Computed values

[RPBE] Ag at the Σ5 (210)[001] symmetric tilt grain boundary in fcc Cu, one solute atom per 0.86 nm² (remark: only its sign in r2SCAN was checked against measurements): ΔW_sep per solute atom (Rice-Wang), solute at the most stable site of either fracture surface, negative for embrittlement = -0.26 eV
[RPBE] chlorine at the coincidence-lattice interface of molybdenum (110) with the nitrogen-terminated (111) face of TiN, areal solute density 1/0.98 nm⁻², commensurate 14:13 surface cells, θ = 0.8°, ε(TiN) = 0.2%, -2.7% (remark: the same calculation in r2SCAN missed its lab check; an idealized interface, with no sites tried inside the TiN; the fracture surfaces are metastable): change in Griffith work of interfacial separation per solute atom (Rice-Wang, negative if embrittling), solute on the TiN fracture surface = -3.78 eV
[RPBE] Cl solute at the Σ5(310)[001] STGB in fcc Rh, 0.91 nm² per solute atom (remark: only its sign in r2SCAN was checked against measurements): Rice-Wang strengthening energy per solute atom (positive = strengthening, negative = embrittling), solute left at its as-cleaved site = -3.65 eV
[PBEsol] Al at the Σ3 symmetric tilt boundary with (112) boundary plane and [11̄0] tilt axis in fcc Ir, 0.72 nm² per solute atom (remark: only its sign in r2SCAN was checked against measurements): ΔW_sep per solute atom (Rice-Wang), solute at the most stable site of either fracture surface, negative for embrittlement = -0.67 eV
[PBEsol] Ru replacing Si at the Σ11 (113)[11̄0] STGB in fluorite-structure CoSi₂, 0.94 nm² per solute atom (remark: not checked against measurements; the fracture surfaces are metastable): Rice-Wang strengthening energy per solute atom (positive = strengthening, negative = embrittling), solute left at its as-cleaved site = 0.93 eV
[PBEsol] Cl substituting for Si at the coincidence interface of tetragonal MoSi2(110) with Ti(0001), A = 0.71 nm² per solute, coincidence lattice of 4:9 surface meshes, azimuthal rotation 0.1°, Ti strained by 2.8% and 2.5% (remark: the same calculation in r2SCAN missed its lab check; an idealized interface, with no sites tried inside the Ti; a lower structure may exist; a lower, rearranged form isn't counted; the conductor would break within itself first): change in Griffith work of interfacial separation per solute atom (Rice-Wang, negative if embrittling), solute on the MoSi₂ fracture surface = -2.39 eV
[RPBE] Zr-segregated Cu(111)/Ru(0001) coincidence interface, A = 0.72 nm² per solute, coincidence lattice of 13:12 surface meshes, azimuthal rotation 16.1°, Ru strained by -2.7% and -2.7% (remark: the same calculation in r2SCAN missed its lab check; an idealized interface, with no sites tried inside the Ru; the conductor would break within itself first): change in ideal work of separation per segregant atom, Rice-Wang thermodynamic model, segregant on the Cu fracture surface (negative if embrittling) = 1.08 eV
[PBEsol] Zn solute at the bcc Mo Σ5 (001) twist grain boundary, 0.99 nm² per solute atom (remark: only its sign in r2SCAN was checked against measurements): ΔW_sep per solute atom (Rice-Wang), solute at the most stable site of either fracture surface, negative for embrittlement = -1.27 eV
[PBEsol] O segregant at the coincidence interface between Mo(110) and β-Si₃N₄(0001), areal solute density 1/1.05 nm⁻², commensurate 15:2 surface cells, θ = 19.5°, ε(Si₃N₄) = 3.6%, 1.5% (remark: the same calculation in r2SCAN missed its lab check; an idealized interface, with no sites tried inside the Si3N4; the fracture surfaces are metastable): change in ideal work of separation per segregant atom, Rice-Wang thermodynamic model, segregant on the Mo fracture surface (negative if embrittling) = -1.48 eV
[RPBE] P at the [11̄00](112̄3) STGB in hcp Ru (tilt axis [11̄00], boundary plane (112̄3)), 0.83 nm² per solute atom (remark: only its sign in r2SCAN was checked against measurements): ΔW_sep per solute atom (Rice-Wang), solute at the most stable site of either fracture surface, negative for embrittlement = -1.51 eV
[r²SCAN] W substituting for Al at the Σ5 (310)[001] symmetric tilt grain boundary in CsCl-type NiAl, one solute atom per 0.78 nm² (remark: not checked against measurements; the host has moments that may be an artifact): ΔW_sep per solute atom (Rice-Wang), solute at the most stable site of either fracture surface, negative for embrittlement = -0.01 eV, solute-induced change in work of separation, with the solute at its most stable site on either fracture surface = 0.00 J/m2, free-surface segregation energy ΔE_seg^FS in NiAl, relative to the solute on a substitutional bulk site, for the most stable site on either fracture surface (negative = segregation favored) = -0.42 eV
[PBEsol] B substituting for Si at the coincidence interface of tetragonal WSi2(110) with Ti-terminated TiN(111), one solute atom per 0.71 nm², matched at 4:9 surface cells, rotated by 0.2°, TiN strained by 1.2% and 0.4% (remark: the same calculation in r2SCAN missed its lab check; an idealized interface, with no sites tried inside the TiN; the conductor would break within itself first): change in Griffith work of interfacial separation per solute atom (Rice-Wang, negative if embrittling), solute on the TiN fracture surface = 1.61 eV